Q: What does binary-encounter-Bethe (BEB) theory on Hartree-Fock orbitals with an ωB97M-V threshold give for gaseous Ir(CO)(NO) (name: carbonyl(nitrosyl)iridium) (remark: not checked against measurements; its ionization threshold is unsure; Hartree-Fock's electronic state may differ from DFT's)?
A: The total electron-impact ionization cross section Q_ion(70 eV) is 11.3 Å², the total electron-impact ionization cross section Q_ion(100 eV) is 11.3 Å², the total electron-impact ionization cross section Q_ion(200 eV) is 9.47 Å², the total electron-impact ionization cross section Q_ion(500 eV) is 5.84 Å² and the total electron-impact ionization cross section Q_ion(1000 eV) is 3.61 Å².

Q: What does rev-vdW-DF2 give for an adlayer of C2H5 on Al/Rh-terminated RhAl(110) (1.01 nm² cell) (remark: not checked against measurements)?
A: The mean energy of formation per adsorbate from CH₄(g) and H₂(g) at 1.0 per nm² is 1.27 eV, the mean energy of formation per adsorbate from CH₄(g) and H₂(g) at 3.0 per nm² is 1.25 eV, the mean energy of formation per adsorbate from CH₄(g) and H₂(g) at 4.0 per nm² is 1.23 eV, the mean energy of formation per adsorbate from CH₄(g) and H₂(g) at 4.9 per nm² is 1.26 eV, the mean energy of formation per adsorbate from CH₄(g) and H₂(g) at 5.9 per nm² is 1.31 eV and the mean energy of formation per adsorbate from CH₄(g) and H₂(g) at 6.9 per nm² is 1.53 eV.

Task: estimate the RPBE ΔSCF on r2SCAN+rVV10 geometries result for a surface Rh atom (bonded to 9 Rh, and to O of the adsorbate; 0.1 Å above the adsorbate-free surface's top heavy atom; one of 3 alike) beside intact adsorbed O3 on bare Rh(111) (coverage 1.01 per nm²) (remark: at best metastable, as a reacted form is lower).
Answer: Rh 3d5/2 BE (vs. E_F, one-point calibration to experiment) 307.26 eV and Rh 3d5/2 chemical shift referenced to the substrate's own Rh 3d5/2 line 0.04 eV

Q: What does DFT (LDA) give for w-AlN with 6.25% Si and 2.08% compensating vacancies on the cation sublattice ((0001) film, ε_xx = ε_yy = 0%, single SQS cell (Al₄₄Si₃N₄₈)) (remark: not checked against measurements)?
A: The cell parameter a is 3.080 angstrom and the c-axis length is 4.937 angstrom.

Task: estimate the ωB97M-V/SMD//B3LYP-D4 result for the reaction SiH₂(OH)-Si(SiH₃)₃ + HF (Si-Si cleavage, aqueous, Si cluster model) (3 additional explicit water molecules, 1 M etchant, associative mechanism) (remark: this method missed its lab check).
Answer: gas-phase electronic contribution to ΔG‡ at 25 °C 8.8 kJ mol⁻¹, solvation contribution to the Gibbs free energy of activation (implicit solvent, 25 °C) -19.1 kJ mol⁻¹, ΔZPE‡ at 25 °C 6.0 kJ mol⁻¹, thermal enthalpy contribution to the Gibbs free energy of activation at 25 °C -3.3 kJ mol⁻¹ and activation entropy term −TΔS‡ at 25 °C 60.2 kJ mol⁻¹

Q: What does r2SCAN+rVV10 give for single Pd adatom on a free-standing pristine 1T-HfS₂ monolayer (at the saddle point for penetration through the sheet)?
A: The distortion energy of the sheet is 2.70 eV.

Task: estimate the LAK on r2SCAN geometries result for an O atom (bonded to 1 In and 2 Ga; 2.88 Å from the defect) at an O vacancy holding one H (charge -1; as H on metal; the missing O was bonded to 2 Ga and 1 Zn; nearest metals Zn at 1.7 Å, Ga at 1.7 Å, Ga at 2.9 Å, Ga at 3.5 Å and In at 3.8 Å) in low-density a-InGaZnO₄ model with ρ = 4.75 g·cm⁻³ (remark: such values missed their lab check; a learned potential made the glass; metals trap two of the electrons, and in HSE06 such forms are almost never as stable as charge +1).
Answer: electric quadrupole coupling constant C_Q of the O-17 nucleus 5.26 MHz

Q: What does r2SCAN+rVV10 give for a Si dangling bond (backed by three O) near the interface of SiO2 on Si(001) (model 4) (3.3 Å into the amorphous SiO2 from interface 1, total charge 0, reaction: Si• + H2 → Si-H + H) (remark: one path at one site in one model; the same calculation in HSE06 missed its lab check)?
A: The E_TS − E_IS is 0.51 eV.

Q: What does hybrid DFT (HSE06) give for Pt₃Sb₂ (#72) (geometry optimized at the r²SCAN level, axis convention c < a < b)?
A: The a-axis ρ₀λ figure of merit in the constant-mean-free-path approximation is 27.9 ×10⁻¹⁶ Ω m², the product of bulk resistivity and electron mean free path for current along b, with constant mean free path is 22.3 ×10⁻¹⁶ Ω m², the product of bulk resistivity and electron mean free path for current along c, with constant mean free path is 22.3 ×10⁻¹⁶ Ω m² and the ρ×λ figure of merit (constant mean free path, from the isotropic average of the conductivity tensor) is 23.9 ×10⁻¹⁶ Ω m².

Q: What does transition-state theory on optB88-vdW//r2SCAN+rVV10 give for the reaction [C4H9S]* + MoOCl4 → Cl* + [C4H9S]MoOCl3* at a full inhibitor layer of butanethiol (bound by BuSH → C4H9S* + ½ H2; 5.6 per nm²), less one molecule per cell, on clean TiN (100) facet (A = 1.78 nm², P = 10 Pa) (remark: not checked against measurements; from a constrained structure, not a true saddle; in the adsorbed product the ligand only bridges to the surface; other bonds change too; the adsorbed precursor is ionized, so this holds only at about one per cell; the product can fall back, so it assumes a further step that takes 1 s; the reference layer relaxed to a lower form; the top may be a constrained point on the way into the layer; with estimated vibrations)?
A: The log10(r_net / s⁻¹) per site at 250 °C, competing reactions neglected is -1.7, the log10(r_net / s⁻¹) per site at 400 °C, competing reactions neglected is -4.6 and the log10(r_net / s⁻¹) per site at 550 °C, competing reactions neglected is -6.3.

Q: What does DFT (r2SCAN) give for an O atom (bonded to 4 In; 2.77 Å from the defect) at an O vacancy (charge +2; the missing O was bonded to 2 In, 1 Ga and 1 Zn; nearest metals Zn at 1.9 Å, In at 2.3 Å, In at 2.5 Å, Ga at 2.5 Å and Ga at 3.6 Å) in amorphous In-Ga-Zn oxide (In:Ga:Zn = 10:1:1) (remark: such values missed their lab check; a learned potential made the glass)?
A: The electric quadrupole coupling constant C_Q of the O-17 nucleus is 1.66 MHz and the quadrupolar asymmetry is 0.76.

Q: What does ωB97M-V//r2SCAN+rVV10 give for a neutral C atom on Si's site in Br-covered Si(001)-2×1 (slab model with a 2.36 nm² lateral cell) (remark: r2SCAN+rVV10 missed its lab check)?
A: The E_seg, 9th → 1st (outermost) layer (negative if favorable) is 0.69 eV, the E_seg, 9th → 2nd layer (negative if favorable) is -0.48 eV, the energy of the atom in the third layer between the dimer rows relative to the ninth layer is 0.48 eV, the energy of the atom in the third layer under a dimer row relative to the ninth layer is -0.46 eV, the segregation energy from layer 9 to layer 4 (between dimer rows), negative if favorable is 0.31 eV and the segregation energy from the ninth to the fourth atomic layer (under a dimer row), negative if favourable is -0.43 eV.

Task: estimate the DFT-PBEsol result for the Σ5 (310)[001] symmetric tilt grain boundary in diamond-cubic Ge (remark: not checked against measurements).
Answer: work of separation 1.86 J/m²

Task: estimate the DFT-PBEsol result for the band of the symmetric N-C stretch of CH3 bonded to N (mixed with the rock of CH3 bonded to N; one mode per cell) at the reacting site after the step SiMe3(NMe2) → SiMe3* + NMe2* on bare monoclinic HfO2(-111) (1.3 nm² cell) (remark: the product may have lower forms).
Answer: average length of the bonds undergoing the stretching vibration 1.471 angstrom

Task: estimate the harmonic transition-state theory on RPBE//rev-vdW-DF2 result for the reaction Ti(CH3)2(Cp)* → Ti(CH3)2* + (Cp)* on Si-terminated C49-TiSi2(021) (axes a < c < b).
Answer: lg(k_fwd/s⁻¹) at 200 °C -2.1, lg(k_fwd/s⁻¹) at 300 °C 0.7 and lg(k_fwd/s⁻¹) at 400 °C 2.7

Q: What does transition-state theory on r2SCAN+rVV10 give for N,N-dimethylaniline adsorbed on bare Mo(110) surface (A = 1.12 nm², P = 10 Pa)?
A: The lg θ_eq for molecular adsorption at 250 °C, with no reactions considered is 0.0.

Q: What does DFT-PBEsol give for Hf-substituted perovskite SrTiO₃ (1 Hf on Ti sites per 4 formula units) ((001) epilayer with +1% biaxial strain, sp. gr. P1) (remark: not checked against measurements; for one orientation of the dopants)?
A: The ΔE_strain relative to the unstrained structure is 16.1 meV per formula unit and the average biaxial stress (+ tensile, − compressive) is 2.8 GPa.

Q: What does scalar-relativistic CCSD(T) give for a single gas-phase pair of neutral Si and Cd atoms (lowest-energy state found, classical scattering from the repulsive branch, as a function of c.m. collision energy) (remark: not checked against measurements)?
A: The MTCS at 100 eV is 3.77 Å², the MTCS at 300 eV is 2.33 Å², the MTCS at 1000 eV is 1.19 Å² and the MTCS at 3000 eV is 0.567 Å².

Task: estimate the DFT (r2SCAN) result for substitutional S solute on the Ru site at the (0001) deformation fault (I2) in Ru (#194) (remark: not checked against measurements; a lower structure may be missing).
Answer: segregation energy at the site closest to the fault plane (negative = bound) -0.650 eV

Q: What does HSE06 on r2SCAN+rVV10 geometries give for P21/c HfO₂ with 6.25% of the cations replaced by Te (stress-free, Hf₃₀Te₂O₆₄ SQS supercell, one configuration) (remark: not checked against measurements)?
A: The energy above the polar orthorhombic phase (Pca2_1) is -74.1 meV per formula unit.

Task: estimate the DFT (r2SCAN) result for a Ga atom (neighbours O at 1.81, 1.84 and 1.86 Å; nearest metal Ga at 2.84 Å; 1.73 Å from the defect) with the most spin in its sphere at an O vacancy (charge +1; the missing O was bonded to 3 Ga; nearest metals Ga at 1.7 Å, Ga at 1.7 Å, Ga at 1.9 Å, Ga at 3.2 Å and Zn at 3.3 Å) in amorphous gallium-zinc oxide (5:1 Ga:Zn) (remark: a learned potential made the glass; this form is never the stable one in HSE06).
Answer: integrated s spin density within the atom's PAW sphere 0.086 electrons, p contribution to the atom's net spin in its projector augmented-wave (PAW) sphere 0.095 electrons and d spin density integrated over the atom's PAW sphere 0.009 electrons

Task: estimate the DFT-PBEsol result for a Cl atom occupying an As lattice site in cubic InAs (#216) (charge state +2) (remark: the host's gap nearly or wholly closes in this functional).
Answer: stretching force constant between chlorine and each of its 4 nearest indium atoms -0.1 eV/Å²

Q: What does DD-PBE0 on HSE06 geometries give for a P atom occupying an O lattice site in MgO (#225) (charge +1, spin 1, about D3d symmetry, nucleus: Mg with 5 O at 1.93 to 2.15 Å and 1 P at 2.35 Å, 2.35 Å from the atom with the most spin, mean of 6 alike) (remark: the isotropic part lacks core polarization)?
A: The isotropic hyperfine constant a(²⁵Mg) is -1.78 MHz and the anisotropic ²⁵Mg hyperfine coupling constant b (A∥ = a + 2b) is -0.78 MHz.

Task: estimate the transition-state theory on optB88-vdW//r2SCAN+rVV10 (no better than guessing on published processes) result for the initial uptake of dicarbonyl(cyclopentadienyl)(ethyl)ruthenium after the inhibitor bis(dimethylamino)dimethylsilane (100 Pa; a layer with a one-molecule gap in each cell wherever it stays, which leaves SiOCH with none) on clean Ru(0001) vs. SiOCH modelled as methylated a-SiO₂ with 2.8 Si-CH₃/nm² and 1.4 OH/nm² (precursor partial pressure 10 Pa) (remark: r2SCAN+rVV10 missed its lab check on sticking probabilities; first steps on ideal surfaces, not a film's selectivity; one patch of a glass that a learned potential made; the slab may have a lower form; this approach missed its lab check on selectivity; uptake on Ru(0001) may be too high).
Answer: log10 of the uptake selectivity for Ru(0001) over SiOCH (ratio of rates) at 150 °C 11.5, log10 of the uptake selectivity for Ru(0001) over SiOCH (ratio of rates) at 250 °C 9.4 and log10 of the uptake selectivity for Ru(0001) over SiOCH (ratio of rates) at 350 °C 8.1

Q: What does scalar-relativistic LDA give for a single gas-phase pair of neutral Ru and Pd atoms (lowest-lying state found, unrestricted orbitals) (remark: unlike r2SCAN's)?
A: The 2M_S at R = 1.8 Å is 2.

Q: What does ωB97M-V//r2SCAN+rVV10 give for the reaction Ru(CO)3(tmm·H)* + H2 → Ru(CO)2(tmm·H)(H2)* + CO on non-crystalline TiO₂ with 4.1 OH groups per square nanometre and Ru(CO)₃(tmm·H) grafted onto O by reaction of Ru(tmm)(CO)₃ with a surface O-H group (1.46 nm² of surface per supercell) (remark: not checked against measurements; a lower path may exist; one patch of a glass that a learned potential made)?
A: The activation energy from the adsorbed state is 1.53 eV and the ΔE‡ relative to the separated reactants is 1.41 eV.

Task: estimate the ωB97M-V//ωB97X-D3(BJ) result for gaseous Co2(CO)8 (name: dicobalt octacarbonyl) (remark: not checked against measurements; the double hybrid and the other functionals disagree).
Answer: VEA 1.23 eV

Task: estimate the optB88-vdW//rev-vdW-DF2 result for *Al(CH₃CH(CH₂)CH₃)2F → *Al(CH₃CH(CH₂)CH₃)2 + *F on NiAl(110) (Al/Ni termination) (remark: this method puts whole depositions too far uphill).
Answer: reaction energy relative to isolated adsorbed species, without coadsorbate interactions 0.64 eV

Task: estimate the RPBE//rev-vdW-DF2 result for Pt3O4 (Pm-3n) (remark: not checked against measurements; open d shells are described poorly without a U).
Answer: Gibbs free energy of formation at 200 °C from solid Pt and O₂ gas at 1 bar (harmonic approximation) -0.023 eV/atom, Gibbs free energy of formation at 300 °C from solid Pt and O₂ gas at 1 bar (harmonic approximation) 0.031 eV/atom and Gibbs free energy of formation at 400 °C from solid Pt and O₂ gas at 1 bar (harmonic approximation) 0.083 eV/atom

Task: estimate the HSE06 ΔSCF result for a Zr atom (bonded to 7 O at 2.02 to 2.43 Å; 0.4 Å into the amorphous ZrO2 from the interface) in a stack of all-amorphous ZrO₂-on-Al₂O₃ stack (remark: atoms' shifts narrowly missed their lab check; one small model of the interface).
Answer: Zr 3d core-level shift with respect to the mean binding energy in the a-ZrO₂ interior 0.41 eV

Task: estimate the HSE06 ΔSCF on r2SCAN+rVV10 geometries result for a surface O atom (bonded to H and 2 Al, and to Ti of the adsorbate; donating 2 H bonds to O; level with the adsorbate-free surface's top heavy atom; one of 3 alike) beside intact adsorbed TiBr4 on hydroxyl-terminated α-Al₂O₃(0001) at a bridging OH coverage of 15.3 nm⁻² (areal coverage of 0.73 per square nanometer) (remark: its lab check passed, but had no case like this).
Answer: O 1s BE (vs. E_vac of the adsorbate-free surface, one-point calibration to experiment) 535.96 eV and O 1s chemical shift referenced to the substrate's own O 1s line 1.80 eV

Q: What does transition-state theory with Eckart tunneling on r2SCAN-D4//ωB97X-D3(BJ) give for the gas-phase reaction RuO4 + SiH(OSiH3)3 → RuO2(OSi(OSiH3)3)(OH) (second reactant: a molecular model of a hydride; surface modeled: silica) (remark: not checked against measurements)?
A: The log10 of the high-pressure-limit rate constant (cm³ molecule⁻¹ s⁻¹) at 100 °C is -17.4, the log10 of the high-pressure-limit rate constant (cm³ molecule⁻¹ s⁻¹) at 200 °C is -16.7, the log10 of the high-pressure-limit rate constant (cm³ molecule⁻¹ s⁻¹) at 300 °C is -16.2 and the log10 of the high-pressure-limit rate constant (cm³ molecule⁻¹ s⁻¹) at 400 °C is -15.9.